| Compound | Space group | System | Functional | Remark | Result |
|---|---|---|---|---|---|
| monoclinic MgGeO3 | P21/m | nanosheet, 1L | rev-vdW-DF2 | - | ionization potential (IP) 8.20 eV |
| monoclinic HgZn3Ge2Te8 | C2 | - | optB88-vdW | doubtful: it includes the strain energy of another functional's geometry | formation energy -0.19 eV per atom |
| tetragonal Nb2Hf2CN3 | P4/mmm | neutral niobium-on-hafnium antisite (next to 2 C and 4 N), 32-site supercell, all Δμ = 0 relative to the elemental phases | GAM | doubtful: it includes the strain energy of another functional's geometry | formation enthalpy 1.02 eV |
| orthorhombic MoSrO4 (100) | Cmcm | slab thickness = 11.4 Å | HSE12 | - | ionization potential (IP) 8.81 eV |
| hexagonal Co3Ru (11-20) | P-6m2 | slab thickness = 7.7 Å | GGA-PBEsol | - | surface energy per unit area 3.01 J m-2 |
| rhombohedral InBP2 (11-20) | R3m | slab thickness = 3.6 Å | r²SCAN | - | average distance from each atom to its closest neighbor 2.098 Å; height difference between the highest and lowest nuclei in the film 3.008 Å; smallest interatomic separation 1.851 Å |
| cubic Cu7Cr | Fm-3m | neutral copper-on-chromium antisite, Cu-rich limit, 32-atom supercell | GGA-PBEsol | - | formation enthalpy -0.05 eV |
| Ca3Ag2F8 | P2/m | - | SevenNet-0 (machine-learned potential) | without LO-TO splitting | highest Γ-point phonon frequency 373 1/cm |
| Ti4SnBiN2 | P-6m2 | (11-20) surface, 6.4 Å film | r²SCAN | - | vacuum work function 3.80 eV |
| cubic GaRh2Mn | Fm-3m | manganese-site copper, on 1 of 8 sublattice sites | r²SCAN | - | DOS within ~0.4 eV of E_F 0.556 states/eV per atom; spin polarization near the Fermi level 49.46 %; cell spin magnetic moment 31.82 Bohr magnetons; maximum spin magnetic moment on a single atom 3.877 Bohr magnetons |
| YAl3C3 | P63/mmc | In substituting for Al (3-fold site), 1 in 18 | r²SCAN | - | unit-cell edge length a 3.445 Å; unit-cell parameter c 17.30 Å; average nearest-neighbor distance at the 3-coordinate dopant site 2.149 Å; volumetric strain based on volume per atom 1.764 % |
| Cs2MgCl4 | I4/mmm | - | MACE-MPA-0+D3(BJ) (machine-learned potential) | - | B_0 22 GPa |
| orthorhombic Mo2V2Ge3Si5 | Amm2 | vanadium-site zirconium (next to 3 Ge and 7 Si), on 1 of 6 sublattice sites | r²SCAN | - | unit-cell edge length a 9.170 Å; b lattice parameter 4.580 Å; unit-cell parameter c 7.988 Å; average nearest-neighbor distance at the 10-coordinate dopant site 2.716 Å; volumetric strain based on volume per atom 2.379 % |
| monoclinic SnAu3Ag (110) | C2/c | slab thickness = 9.1 Å | r²SCAN | doubtful: it includes the strain energy of another functional's geometry | surface energy per unit area 0.60 J m-2 |
| tetragonal AlGaAsSb | P-4m2 | neutral arsenic-on-gallium antisite, 32-site supercell, all Δμ = 0 relative to the elemental phases | r²SCAN+D3(BJ)-ATM | - | formation enthalpy 1.88 eV |
| cubic Al12Ti (001) | Im-3 | slab thickness = 3.8 Å | LDA | - | DOS within ~0.2 eV of E_F 0.721 states/eV per atom |
| rhombohedral AgCl | R3m | chlorine-site selenium (site 2 of 4), on 1 of 16 sublattice sites | r²SCAN+D3(BJ) | doubtful: the moment doesn't fit the electron count, so bands are partly filled on this k-mesh | cell spin magnetic moment 0.778 Bohr magnetons; maximum spin magnetic moment on a single atom 0.242 Bohr magnetons |
| orthorhombic Ni2CoTe2 | Ibam | - | LDA | - | DOS within ~0.2 eV of E_F 0.558 states/eV per atom |
| triclinic Al3Mg9Ba | P-1 | neutral vacancy on the aluminum sublattice (next to 10 Mg), calculated in a cell of 26 atoms | r²SCAN | - | DOS within ~0.4 eV of E_F 0.382 states/eV per atom |
| zircon-type VYO4 | - | vanadium-site zinc, on 1 of 8 sublattice sites | GGA-PBEsol | - | substitution energy 10.63 eV |
| stannite-type ZnCu2GeSe4 | - | copper-site rhenium, on 1 of 8 sublattice sites | PBE0 | doubtful | cell spin magnetic moment 0.250 Bohr magnetons; maximum spin magnetic moment on a single atom 0.021 Bohr magnetons |
| hexagonal Ni6MgGe6 (10-11) | P6/mmm | slab thickness = 3.8 Å | GGA-PBEsol | - | DOS within ~0.2 eV of E_F 0.607 states/eV per atom |
| monoclinic LaRb3Cl6 (010) | C2/m | slab thickness = 12.0 Å | TM | - | ionization potential (IP) 7.05 eV |
| La3MnGaS7 | P63 | - | r²SCAN | not the ground state | elastic stiffness coefficient c44 36.02 GPa; maximum spin magnetic moment on a single atom 4.405 Bohr magnetons; isotropic Poisson ratio (VRH) 0.284; polycrystalline longitudinal sound velocity 4.610 km/s; transverse elastic wave velocity in the polycrystal 2.532 km/s; Debye temperature (elastic) 294.7 K |